Simulation summary

Compound & Space group & Case & Functional & Remark & Result \\
\hline
KSmSe2 & R-3m & - & PET-OMat-S (machine-learned potential) & - & volume per atom 30.8 A^3/atom \\
WMo2Se6 & P-6m2 & -3% biaxial strain in the (0001) plane & HSE06+D3 & - & calculated E$_g$^dir 2.255 eV; directional harmonic mean hole mass ⟨1/m$_h$*⟩⁻¹ 0.673 mₑ; E$_{strained}$ − E$_{unstrained}$ 29.77 meV/atom; average in-plane normal stress (+ tensile, − compressive) -7.956 GPa \\
EuCuSBr & P4/nmm & - & r²SCAN & - & net magnetic moment μ 1.73 Bohr magnetons per atom \\
triclinic C$_{11}$H$_{20}$N$_2$Se$_3$ & No. 1 & - & rVV10 & doubtful & directional harmonic mean hole mass ⟨1/m$_h$*⟩⁻¹ 5.006 mₑ \\
AlMoIrRh & Pmmm & - & r²SCAN & - & mass per unit volume 12.03 g/cm^3; mean NN distance 2.649 angstrom; a-axis length 3.673 angstrom; lattice constant b 3.819 angstrom; c-axis lattice parameter 4.114 angstrom; mean Al-site bond distance (CN = 12) 2.738 angstrom \\
rhombohedral Cs$_4$CdIn$_2$Cl$_{12}$ & No. 166 & - & WC & doubtful: it includes the strain energy of another functional's geometry & ΔE$_f$ -1.58 eV/atom \\
rhombohedral In$_2$Ga$_4$AlSb$_7$ & No. 160 & - & PET-OMAD-S (machine-learned potential) & - & ΔE$_f$ -0.09 eV/atom \\
triclinic C$_{16}$H$_{48}$Ge$_4$Tl$_2$P$_2$ & No. 2 & - & BLYP+D3(BJ) & doubtful: it includes the strain energy of another functional's geometry & ΔE$_f$ -0.11 eV/atom \\